Calculated properties

AM05 run on Ba2NaAgCu2O4 [#2] (remark: doubtful: it includes the strain energy of another functional's geometry) finished: ΔH_mix relative to BaAgCuO2 (C2/c) and BaNaCuO2 (C2/c) = -13.10 meV/atom